DFT results

1. rock-salt lead selenide(001) surface, 15.4 Å film: WC surface formation energy 0.26 J/m2
2. t-hafnium oxide(100) surface, 7.1 Å film: revPBE (remark: doubtful: it includes the strain energy of another functional's geometry) surface formation energy 0.77 J/m2
3. NaSn$_2$As$_2$(11$\bar{2}$0) surface (#166), 4.1 Å film: DFT-PBEsol (remark: doubtful: it includes the strain energy of another functional's geometry) surface formation energy 0.56 J/m2
4. ordered SnS$_{0.5}$Se$_{0.5}$(11$\bar{2}$0) surface (#166), 4.1 Å film: optB88-vdW (remark: doubtful: it includes the strain energy of another functional's geometry) surface formation energy 0.29 J/m2
5. PdTe2 (P-3m1), (11-20) surface, 4.0 Å film: DFT-PBEsol surface formation energy 0.61 J/m2
6. Cd3ZnO4 (C2/m), (010) surface, 8.2 Å film: DFT-r2SCAN surface formation energy 1.46 J/m2
7. In3AlGaAs5 (Cm), (010) surface, 4.2 Å film: DFT-PBE (remark: doubtful: it includes the strain energy of another functional's geometry) surface formation energy 0.40 J/m2
8. CoPt (Pmma), (001) surface, 4.6 Å film: AM05 (remark: doubtful: it includes the strain energy of another functional's geometry) surface formation energy 2.26 J/m2
9. LaNO$_4$(110) surface (#141), 10.0 Å film: DFT-PBE surface formation energy 0.47 J/m2
10. HgPb$_2$Sn(010) surface (#8), 6.8 Å film: DFT-PBE (remark: doubtful: it includes the strain energy of another functional's geometry) surface formation energy 0.25 J/m2
11. diiridium phosphide(111) surface (#225), 9.7 Å film: DFT (LDA) (remark: doubtful: it includes the strain energy of another functional's geometry) surface formation energy 2.64 J/m2
12. manganese selenide(001) surface (#225), 5.1 Å film: DFT (LDA) surface formation energy 0.42 J/m2
13. WP2 (C2/m), (100) surface, 11.2 Å film: PET-MAD-S 1.6 (machine-learned potential) surface formation energy 1.58 J/m2
14. VGe$_2$Sb(11$\bar{2}$0) surface (#160), 5.4 Å film: DFT-PBEsol surface formation energy 0.70 J/m2
15. L10 AuAg (P4/mmm), (110) surface, 12.3 Å film: DFT-PBE surface formation energy 0.89 J/m2
16. ordered W$_{0.2}$Mo$_{0.8}$(100) surface (#12), 12.9 Å film: EAM (force field) surface formation energy 2.45 J/m2